Calculated properties

DFT-r2SCAN predicts that cubic LiLuPdSn in F-43m has a lowest optical phonon at the zone centre (negative if imaginary) of 132.4 cm⁻¹.
rev-vdW-DF2 gives 1T-hafnium disulfide in P-3m1 a lowest optical phonon at the zone centre (negative if imaginary) of 152.9 cm⁻¹.
PET-OMat-S (machine-learned potential) gives tetragonal HfZrNb2V4Ge4 in I4mm a lowest optical phonon at the zone centre (negative if imaginary) of 96.40 cm⁻¹.
DFT-PBEsol predicts that tetragonal ScCoFeGe2 in I-4m2 (-2.25% (001) biaxial strain, out-of-plane dimension fixed) has a lowest optical phonon at the zone centre (negative if imaginary) of 145.6 cm⁻¹.
DFT-HSE06 predicts that rhombohedral AgNaSn2Br6 in R3 (using the AgNaSn2Cl6 cell parameters) has a lowest optical phonon at the zone centre (negative if imaginary) of 29.79 cm⁻¹.
DFT-PBEsol predicts that monoclinic CaNi2B2 in C2/c has a lowest optical phonon at the zone centre (negative if imaginary) of 137.9 cm⁻¹, an electron-phonon coupling constant λ of 0.183 and an electrons' mean free path at 300 K of 11.10 nm.
DFT-r2SCAN gives CdZn3S4 in R3m a lowest optical phonon at the zone centre (negative if imaginary) of 41.25 cm⁻¹, a mean electronic relative permittivity of 5.455, a long-wavelength refractive index (mean over directions) of 2.336 and a birefringence (extraordinary less ordinary index) of 0.041.
DFT-HSE06 gives trigonal Ca2LaS3 in P-3m1 a lowest optical phonon at the zone centre (negative if imaginary) of 105.5 cm⁻¹.
r²SCAN+D3(BJ) gives Na2RaSiS4 in I-42m a lowest optical phonon at the zone centre (negative if imaginary) of 76.31 cm⁻¹, a mean electronic relative permittivity of 3.942, a long-wavelength refractive index (mean over directions) of 1.986 and a birefringence (extraordinary less ordinary index) of 0.044.
DFT-PBEsol gives monoclinic Ac4N2S3 in C2/m a lowest optical phonon at the zone centre (negative if imaginary) of 61.95 cm⁻¹.
DFT-PBEsol predicts that WCu4 in I4/mmm has a lowest optical phonon at the zone centre (negative if imaginary) of 93.63 cm⁻¹, a resistivity from phonons at 300 K (in the basal plane) of 6.292 μΩ cm, a resistivity from phonons at 300 K (along c) of 16.15 μΩ cm, an electron-phonon coupling constant λ of 0.267 and an electrons' mean free path at 300 K of 14.30 nm.
DFT-PBEsol predicts that tetragonal BaAcGaO4 in I4mm has a lowest optical phonon at the zone centre (negative if imaginary) of 84.96 cm⁻¹, a mean electronic relative permittivity of 4.735 and a long-wavelength refractive index (mean over directions) of 2.176.
Tersoff (force field) predicts that tetragonal ordered Ge0.25Si0.75 in I-42d (+3% [100] uniaxial strain) has a lowest optical phonon at the zone centre (negative if imaginary) of 181.1 cm⁻¹.
r²SCAN+D3(BJ) predicts that PbGe5P6 in Cm has a lowest optical phonon at the zone centre (negative if imaginary) of 54.71 cm⁻¹.
DFT-PBEsol gives Mg2Cd2SSe3 in P3m1 (+1% biaxial strain in the (11-20) plane) a lowest optical phonon at the zone centre (negative if imaginary) of 31.10 cm⁻¹.
DFT-r2SCAN gives tetragonal PdAu3 in I4/mmm a lowest optical phonon at the zone centre (negative if imaginary) of 86.21 cm⁻¹, a resistivity from phonons at 300 K (in the basal plane) of 2.609 μΩ cm, a resistivity from phonons at 300 K (along c) of 2.348 μΩ cm, an electron-phonon coupling constant λ of 0.128 and an electrons' mean free path at 300 K of 44.33 nm.